First-principles data

With HSE, we obtain for tetragonal Sn4O5 (I4/m) a volume of 15.9 Å³/atom.
With HSE, we obtain for tetragonal InZrMg2 (P4/mmm) a lowest optical phonon at the zone centre (negative if imaginary) of 133.1 cm⁻¹.
Calculations on monoclinic HgCdSr4P2As2 (Pm) with r²SCAN yield a mean electron mass of 0.12 m_e.
Calculations on rhombohedral Cs2SN2 (R-3m) with BEEF-vdW yield a bulk modulus of 13 GPa.
With evGW@r2SCAN, we obtain for BeO (P42/mnm) a calculated smallest direct gap of 11.08 eV. When BeO (P63mc) is measured, the band gap is 10.6 eV.
With HSE, we obtain for cubic InLaF6 (Fm-3m) a mean electron mass of 0.68 m_e.
Calculations on YZn2Al (Amm2) with r²SCAN yield a volume of 18.5 Å³/atom.
Calculations on NbTe2Br2 (P-1) (+4.5% biaxial strain in the (001) plane) with rVV10 yield an energy relative to the unstrained cell of 29.24 meV/atom and a mean in-plane stress, positive in tension of 3.200 GPa.